With r2SCAN, we obtain for a (100) slab of Al1 In1 S4 Si1 (I222) a semilocal ionisation energy of 6.04 eV and a semilocal electron affinity of 2.96 eV.